Computed values

monoclinic Zr2Sn2S7Se in Cm, neutral interstitial Se, 24-atom supercell, referenced to the pure elements by PBE → defect formation energy 0.6 eV
Sc3Ga2N5 in C2/m, (001) surface, 4.9 Å film by PBEsol → mean distance to the nearest neighbour 2.008 Å, distance between the film's outermost nuclei 3.842 Å, shortest distance between two atoms 1.914 Å
tetragonal FeIn2S4 in I4_1/amd, Ag-on-Fe substitution, site fraction 1/4 by PBE → substitution energy 0.0 eV
CaF2-type PtAl2 by PBE → density of states within about 0.4 eV of the Fermi level 0.383 states/eV per atom